crystal; system; theory; remark; log₁₀ of the net reaction rate per surface site (s⁻¹) at 250 °C, side reactions ignored; log₁₀ of the net reaction rate per surface site (s⁻¹) at 400 °C, side reactions ignored; log₁₀ of the net reaction rate per surface site (s⁻¹) at 550 °C, side reactions ignored
amorphous Si3N4 with surface densities of 4.3 NH2 and 4.3 NH per nm²; "reaction N-H* + MoCl5 → N-MoCl4* + HCl at a full inhibitor layer of trichloro(propyl)silane (bound by Si(nPr)Cl3 + H* → SiC3H7Cl2* + HCl; 2.6 per nm²), less one molecule per cell,, 1.16 nm² supercell, gas pressure 10 Pa"; transition-state theory on rev-vdW-DF2//r2SCAN+rVV10; "not checked against measurements; from a constrained structure, not a true saddle; its edge-sharing tetrahedra may be unusually reactive; one patch of a glass that a learned potential made; the separated products may be too high; the slab has a lower form; with estimated vibrations"; -8.3; -6.9; -6.0